DFT results

* ordered InAs0.25Sb0.75 (I-42m), neutral indium-on-antimony antisite defect (site 2 of 2), pure-element reservoirs, 32-atom supercell: r2SCAN+SOC (remark: doubtful: it includes the strain energy of another functional's geometry) defect formation energy 1.13 eV
* Ba3Mg4Au4 (Immm), neutral Au vacancy (next to 3 Ba and 6 Mg), 33-atom cell, from the pure elements: HSE06 (remark: doubtful: it includes the strain energy of another functional's geometry) defect formation energy 1.98 eV
* WMo3Se7Te (Pm), neutral H interstitial, 24-atom cell, from the pure elements: LDA (remark: doubtful: it includes the strain energy of another functional's geometry) defect formation energy 0.64 eV
* intermetallic Pd3Au (I4/mmm), neutral vacant palladium site (site 1 of 2), gold-rich, 32 atoms/cell: PET-MAD-S 1.6 (machine-learned potential) defect formation energy 1.05 eV
* intermetallic Mg5Y6Bi (Immm), neutral bismuth-on-magnesium antisite defect (site 1 of 3), pure-element reservoirs, 24-atom supercell: PBEsol defect formation energy -1.42 eV
* intermetallic MgSn2 (R32), neutral vacant tin site (next to 4 Mg and 8 Sn), tin-rich, 24 atoms/cell: r2SCAN (remark: doubtful: it includes the strain energy of another functional's geometry) defect formation energy -0.02 eV
* Y2ZnAl (P4/mmm), neutral Y-on-Al antisite, 32-atom cell, from the pure elements: vdW-DF2 (remark: doubtful: it includes the strain energy of another functional's geometry) defect formation energy 2.24 eV
* Ti3TaWC5 (titanium tantalum tungsten carbide) (R3m), neutral titanium-on-tantalum antisite defect, pure-element reservoirs, 40-atom supercell: r2SCAN+SOC defect formation energy -0.67 eV
* BaPd2GeAs (I4/mmm), neutral Pd vacancy (5-fold site), 30-atom cell, from the pure elements: SevenNet-0 (machine-learned potential) defect formation energy 1.23 eV
* intermetallic Y2IrRh (P4/mmm), neutral vacant iridium site, pure-element reservoirs, 32-atom supercell: HSE06 (remark: doubtful: it includes the strain energy of another functional's geometry) defect formation energy 1.54 eV
* In5GaAs4Sb2 (Pmm2), neutral vacant indium site (site 4 of 5), pure-element reservoirs, 24-atom supercell: HSE06 (remark: doubtful: it includes the strain energy of another functional's geometry) defect formation energy 2.92 eV
* VS2N3Br2 (P-1), neutral sulfur-on-nitrogen antisite defect (site 2 of 3), pure-element reservoirs, 32-atom supercell: r2SCAN (remark: doubtful: it includes the strain energy of another functional's geometry) defect formation energy 0.08 eV
* ordered In0.75Ga0.25Sb (P-4m2), neutral vacant indium site (site 1 of 2), pure-element reservoirs, 32-atom supercell: LAK (remark: doubtful: it includes the strain energy of another functional's geometry) defect formation energy 2.08 eV
* intermetallic Zr3Co2In3 (P31m), neutral indium-on-cobalt antisite defect, pure-element reservoirs, 24-atom supercell: PBEsol defect formation energy 0.89 eV
* Hf2PdAl3 (P63/mmc), neutral Al-on-Hf antisite, 36-atom cell, from the pure elements: HSE06 (remark: doubtful: it includes the strain energy of another functional's geometry) defect formation energy 0.67 eV
* intermetallic Mn2FePdNi8 (Amm2), neutral vacant nickel site (site 4 of 5), pure-element reservoirs, 24-atom supercell: MACE-MPA-0 (machine-learned potential) defect formation energy 1.70 eV
* Sr2AuIn6 (P-3), neutral Sr vacancy, 27-atom cell, from the pure elements: WC (remark: doubtful: it includes the strain energy of another functional's geometry) defect formation energy 2.58 eV
* Pd14InSb (P4/mmm), neutral In-on-Pd antisite (site 2 of 5), 32-atom cell, from the pure elements: PBEsol defect formation energy -1.65 eV
* BaPtIrGe2 (barium platinum iridium germanide) (I-4m2), neutral vacant barium site, pure-element reservoirs, 25-atom supercell: PBEsol defect formation energy 2.67 eV
* intermetallic BaRhPt2Ga4 (R-3m), neutral vacant gallium site (13-fold site), pure-element reservoirs, 32-atom supercell: r2SCAN+SOC (remark: doubtful: it includes the strain energy of another functional's geometry) defect formation energy 1.33 eV
* TaW2CN2 (P3m1), neutral vacant nitrogen site (next to 3 Ta and 3 W), pure-element reservoirs, 24-atom supercell: WC (remark: doubtful: it includes the strain energy of another functional's geometry) defect formation energy 3.42 eV
* Ge2BiSbSe5 (Cm), neutral bismuth-on-germanium antisite defect (site 1 of 2), pure-element reservoirs, 36-atom supercell: LDA (remark: doubtful: it includes the strain energy of another functional's geometry) defect formation energy -0.13 eV
* intermetallic La2Au2Al (P4/mbm), neutral vacant lanthanum site, pure-element reservoirs, 30-atom supercell: PBEsol defect formation energy 2.87 eV
* Hf2Se3 (hafnium selenide) (P-31c), neutral native hafnium interstitial, hafnium-rich, 40 atoms/cell: PET-MAD-S 1.6 (machine-learned potential) defect formation energy 0.66 eV